At the DFT (r2SCAN) level, Cu2RuSc2 (space group I4/mmm) shows an absorption cross section per unit volume of a small sphere in water from 400 to 700 nm of 15 μm²/μm³ and an absorption cross section per unit volume of a small sphere in water from 700 to 1350 nm of 6.5 μm²/μm³. At the DFT (r2SCAN) level, AlNi6Ta (space group P4/mmm) shows an absorption cross section per unit volume of a small sphere in water from 400 to 700 nm of 11 μm²/μm³ and an absorption cross section per unit volume of a small sphere in water from 700 to 1350 nm of 2.3 μm²/μm³. According to DFT (r2SCAN), V3Mo3Al2 (space group R32) has an absorption cross section per unit volume of a small sphere in water from 400 to 700 nm of 9.2 μm²/μm³ and an absorption cross section per unit volume of a small sphere in water from 700 to 1350 nm of 3.5 μm²/μm³. At the DFT (r2SCAN) level, Sn4AuIr3Sr2 (space group P-4m2) shows an absorption cross section per unit volume of a small sphere in water from 400 to 700 nm of 28 μm²/μm³ and an absorption cross section per unit volume of a small sphere in water from 700 to 1350 nm of 5.6 μm²/μm³. At the DFT (r2SCAN) level, Zn5Cu5Ca2 (space group Pmmm) shows an absorption cross section per unit volume of a small sphere in water from 400 to 700 nm of 34 μm²/μm³ and an absorption cross section per unit volume of a small sphere in water from 700 to 1350 nm of 2.0 μm²/μm³. At the DFT (r2SCAN) level, Zn4La3Ge2 (space group C2/m) shows an absorption cross section per unit volume of a small sphere in water from 400 to 700 nm of 16 μm²/μm³ and an absorption cross section per unit volume of a small sphere in water from 700 to 1350 nm of 5.3 μm²/μm³. At the DFT (r2SCAN) level, Pt2CoV (space group P4/mmm) shows an absorption cross section per unit volume of a small sphere in water from 400 to 700 nm of 8.7 μm²/μm³ and an absorption cross section per unit volume of a small sphere in water from 700 to 1350 nm of 2.9 μm²/μm³. According to DFT (r2SCAN), CoMg2BaH8 (space group P-3m1) has an absorption cross section per unit volume of a small sphere in water from 400 to 700 nm of 6.3 μm²/μm³ and an absorption cross section per unit volume of a small sphere in water from 700 to 1350 nm of 29 μm²/μm³. According to DFT (r2SCAN), Pt6Pd2LaCaB2 (space group P6/mmm) has an absorption cross section per unit volume of a small sphere in water from 400 to 700 nm of 16 μm²/μm³ and an absorption cross section per unit volume of a small sphere in water from 700 to 1350 nm of 5.1 μm²/μm³. According to DFT (r2SCAN), YRh3 (space group P63/mmc) has an absorption cross section per unit volume of a small sphere in water from 400 to 700 nm of 13 μm²/μm³ and an absorption cross section per unit volume of a small sphere in water from 700 to 1350 nm of 3.3 μm²/μm³. At the DFT (r2SCAN) level, TmAsS (space group Pnma) shows an absorption cross section per unit volume of a small sphere in water from 400 to 700 nm of 17 μm²/μm³ and an absorption cross section per unit volume of a small sphere in water from 700 to 1350 nm of 3.1 μm²/μm³. At the DFT (r2SCAN) level, AlMg3 (space group I4/mmm) shows an absorption cross section per unit volume of a small sphere in water from 400 to 700 nm of 5.2 μm²/μm³ and an absorption cross section per unit volume of a small sphere in water from 700 to 1350 nm of 1.3 μm²/μm³. According to DFT (r2SCAN), ZrCuZn (space group Immm) has an absorption cross section per unit volume of a small sphere in water from 400 to 700 nm of 14 μm²/μm³ and an absorption cross section per unit volume of a small sphere in water from 700 to 1350 nm of 3.8 μm²/μm³. At the DFT (r2SCAN) level, GaAu (space group Pnma) shows an absorption cross section per unit volume of a small sphere in water from 400 to 700 nm of 9.2 μm²/μm³ and an absorption cross section per unit volume of a small sphere in water from 700 to 1350 nm of 2.9 μm²/μm³. According to DFT (r2SCAN), AuZr2O (space group Cmcm) has an absorption cross section per unit volume of a small sphere in water from 400 to 700 nm of 17 μm²/μm³ and an absorption cross section per unit volume of a small sphere in water from 700 to 1350 nm of 4.3 μm²/μm³. At the r2SCAN+rVV10 level, Ta3InSe6 (space group P63/mcm) shows an absorption cross section per unit volume of a small sphere in water from 400 to 700 nm of 7.3 μm²/μm³ and an absorption cross section per unit volume of a small sphere in water from 700 to 1350 nm of 2.5 μm²/μm³. At the DFT (r2SCAN) level, Ba2Zn3In4Ge (space group P-4m2) shows an absorption cross section per unit volume of a small sphere in water from 400 to 700 nm of 15 μm²/μm³ and an absorption cross section per unit volume of a small sphere in water from 700 to 1350 nm of 5.7 μm²/μm³. At the DFT (r2SCAN) level, Ga7PtLa2 (space group P-4m2) shows an absorption cross section per unit volume of a small sphere in water from 400 to 700 nm of 13 μm²/μm³ and an absorption cross section per unit volume of a small sphere in water from 700 to 1350 nm of 3.8 μm²/μm³. At the DFT (r2SCAN) level, In4Au6Ba (space group P-6) shows an absorption cross section per unit volume of a small sphere in water from 400 to 700 nm of 19 μm²/μm³ and an absorption cross section per unit volume of a small sphere in water from 700 to 1350 nm of 3.1 μm²/μm³. According to DFT (r2SCAN), ScY4Se5 (space group I4/m) has an absorption cross section per unit volume of a small sphere in water from 400 to 700 nm of 51 μm²/μm³ and an absorption cross section per unit volume of a small sphere in water from 700 to 1350 nm of 6.1 μm²/μm³. At the DFT (r2SCAN) level, GaAuPd2 (space group Fmmm) shows an absorption cross section per unit volume of a small sphere in water from 400 to 700 nm of 16 μm²/μm³ and an absorption cross section per unit volume of a small sphere in water from 700 to 1350 nm of 3.5 μm²/μm³. At the DFT (r2SCAN) level, CaMg5Ag6 (space group Immm) shows an absorption cross section per unit volume of a small sphere in water from 400 to 700 nm of 14 μm²/μm³ and an absorption cross section per unit volume of a small sphere in water from 700 to 1350 nm of 2.0 μm²/μm³. At the DFT (r2SCAN) level, NiAs-type CrSe shows an absorption cross section per unit volume of a small sphere in water from 400 to 700 nm of 22 μm²/μm³ and an absorption cross section per unit volume of a small sphere in water from 700 to 1350 nm of 17 μm²/μm³. At the r2SCAN+rVV10 level, NiNb2Se4S2 (space group C2/m) shows an absorption cross section per unit volume of a small sphere in water from 400 to 700 nm of 9.9 μm²/μm³ and an absorption cross section per unit volume of a small sphere in water from 700 to 1350 nm of 3.7 μm²/μm³.